Simulation summary

SnHgAg₂Te₄ (I4̄2m), indium replacing mercury, 1-in-4 replacement
functional: HSE06 hybrid DFT
calculated highest occupied to lowest unoccupied eigenvalue gap: 0.000 eV

VOF2 (Pnn2)
functional: HSE06 hybrid DFT
calculated highest occupied to lowest unoccupied eigenvalue gap: 3.414 eV
largest on-site spin moment: 0.823 Bohr magnetons

Sn₂SSe₂Te (C2/m), neutral interstitial selenium, 24-atom simulation cell
functional: HSE06 hybrid DFT
calculated highest occupied to lowest unoccupied eigenvalue gap: 0.000 eV

Zn₂Cd₃Se₄Te (Cm)
functional: DFT (PBEsol)
calculated highest occupied to lowest unoccupied eigenvalue gap: 0.000 eV

LaSbP₂ (Cm), calcium replacing lanthanum, 1-in-9 replacement
functional: HSE06 hybrid DFT
calculated highest occupied to lowest unoccupied eigenvalue gap: 0.000 eV

In₂Te₃ (Cm), antimony replacing tellurium (3-fold site), 1-in-21 replacement
functional: DFT-LDA
calculated highest occupied to lowest unoccupied eigenvalue gap: 0.000 eV

VSrNaF₆ (P312), neutral interstitial hydrogen, 27-atom simulation cell
functional: PBE0
calculated highest occupied to lowest unoccupied eigenvalue gap: 1.527 eV
cell spin magnetic moment: 7 Bohr magnetons
largest on-site spin moment: 2.347 Bohr magnetons

InAgSe₂ (R3̄m), nickel replacing silver, 1-in-7 replacement
functional: r2SCAN+rVV10
remark: doubtful: the moment doesn't fit the electron count, so bands are partly filled on this k-mesh
calculated highest occupied to lowest unoccupied eigenvalue gap: 0.000 eV

LiCO2 (P21/c), neutral O vacancy (site 1 of 2), 32-atom cell
functional: DD-PBE0
calculated highest occupied to lowest unoccupied eigenvalue gap: 5.494 eV

ordered Sn₀.₁₂₅Ge₀.₄₃₇₅Si₀.₄₃₇₅ (Pm)
functional: DFT-LDA
calculated highest occupied to lowest unoccupied eigenvalue gap: 0.000 eV

tilasite (MgCaAsO₄F), tin replacing arsenic, 1-in-4 replacement
functional: revPBE0
calculated highest occupied to lowest unoccupied eigenvalue gap: 3.334 eV
cell spin magnetic moment: 1 Bohr magnetons
largest on-site spin moment: 0.481 Bohr magnetons

ordered BaSe₀.₂₅Te₀.₇₅ (Cmmm), neutral tellurium-site vacancy (site 2 of 2), 32-atom simulation cell
functional: vdW-DF2
calculated highest occupied to lowest unoccupied eigenvalue gap: 0.026 eV

O1-NiO₂ (P3̄m1), zinc replacing nickel, x_Zn = 11.1%
functional: RS-DDH
calculated highest occupied to lowest unoccupied eigenvalue gap: 0.868 eV
cell spin magnetic moment: 2 Bohr magnetons
largest on-site spin moment: 0.310 Bohr magnetons

Sn₄Pb₂S₃Se₃ (P3̄m1), arsenic replacing selenium (next to 6 Sn), 1-in-9 replacement
functional: DFT-LDA
calculated highest occupied to lowest unoccupied eigenvalue gap: 0.000 eV

2H-SnS₂, calcium replacing tin, 1-in-9 replacement
functional: r2SCAN+D3(BJ)
calculated highest occupied to lowest unoccupied eigenvalue gap: 0.000 eV

AgCN₄H₄ (P1̄), platinum replacing silver, 1-in-4 replacement
functional: HSE06+D3(BJ)
calculated highest occupied to lowest unoccupied eigenvalue gap: 1.585 eV
cell spin magnetic moment: 1 Bohr magnetons
largest on-site spin moment: 0.595 Bohr magnetons